Computed values

the study of doping limits (r2SCAN, against HSE06's band edges) run on GeSi11C12 (#157) finished: p-type Fermi level limit above Ev = -0.53 eV, E_CBM − E_pin for n-type doping = -0.88 eV
DFT (r2SCAN) run on Ca2(O2)(OH)2 (#166) finished: ρ = 2.54 g cm⁻³, energy relative to competing phases = 51 meV atom⁻¹, cohesive energy = 4.55 eV per atom
DFT (r2SCAN) run on GaVO2 (R-3m) finished: total magnetic moment per atom = 0.0 μ_B/atom
r2SCAN+D4 run on chair graphane (CH) finished: ρ = 1.68 g cm⁻³, energy relative to competing phases = 49 meV atom⁻¹
DFT (r2SCAN) run on Ba3LaHf2Zr2O12 (R-3) finished: computed band gap = 0.0 eV
DFT (r2SCAN) run on Li2BiNbO6(0001) (#146) (remark: may be polar) finished: E_surf = 1.1 J m-2
G0W0 with spin-orbit coupling run on Al5O6(AsO4) (#2) finished: computed band gap = 6.8 eV
r2SCAN+rVV10 run on In2WO4 (P212121) finished: B0 = 12 GPa
DFT (r2SCAN) run on La2AcBC2N(0 0 1) (#63) finished: E_surf = 0.9 J m-2
DFT (r2SCAN) run on ZrCuSb2 (#59) finished: B0 = 94 GPa
DFT (r2SCAN) run on CaNiGe2(1 3 1) (#63) finished: H2 adsorption energy ΔE_ads in the molecular state from r2SCAN = -0.41 eV
r2SCAN+U run on Cu3B7O12 (#219) finished: V/N = 11 Å³ per atom
DFT (r2SCAN) run on TiNb3N6 (P21/m) finished: B0 = 317 GPa
DFT (r2SCAN) run on Sc16Ge11Bi (#81) finished: V/N = 21 Å³ per atom
DFT (r2SCAN) run on LuCu16B15S32(1 1 0) (#81) finished: E_surf = 0.3 J m-2
DFT (r2SCAN) run on AlB3C3 (P6322) finished: ΔHf = 0.0 eV per atom